Simulation summary

N2O* → N2* + O* on acac-precovered Mo(110) (2.3 acac/nm²), 1.75 nm² cell, acac: acetylacetonate | r²SCAN+rVV10//rev-vdW-DF2 (remark: the same calculation in rev-vdW-DF2 missed its lab check on clean surfaces' barriers; the layer rearranges into a higher form than its reference, and a lower one may exist; the layer has a lower arrangement that the search missed) | Ea,rev (from separately adsorbed products): 3.39 eV